Computed values

We ran HSE06+TS (on r²SCAN+D3's structures) on C10H17 (space group P-1, #2) (scheme: MBD, parts: chains) and found that its HSE06+TS chain binding energy is 85 meV/Å.